Calculated properties

r2SCAN + SOC + Boltzmann transport with a constant mean free path predicts that CaGa2Al2 [No. 139] (r2SCAN lattice parameters and atomic positions) (remark: the same calculation in r2SCAN missed its lab check; the mean Hall coefficient's sign depends on the scattering that is assumed; so anisotropic that a polycrystal's value can lie far from the mean) has an ordinary Hall effect (OHE) coefficient in a weak a-axis magnetic field at 295 K (negative for electrons) of 1.51 ×10⁻¹⁰ m³/C, an ordinary part of the weak-field Hall coefficient at 295 K for H//c (RH < 0 if electron-like) of -3.36 ×10⁻¹⁰ m³/C and an ordinary ⟨RH⟩ (295 K, B → 0, orientation average) of -0.115 ×10⁻¹⁰ m³/C.